PBEsol (partly with r²SCAN force constants) + T-matrix and Boltzmann transport gives an interstitial F atom in 4H-silicon carbide (P6<sub>3</sub>mc) (4H polytype, +1 charge state, defect concentration 1×10²⁰ cm⁻³, free-carrier scattering neglected, directionally averaged) (remark: the same calculation in r2SCAN missed its lab check on dopants that give free carriers; the defect's scattering is probably a little low; rough, as an atom is too loosely held to be harmonic) a lattice thermal conductivity at 300 K (with only the defect's force-constant change, as if it had no mass) of 259 W/(m K).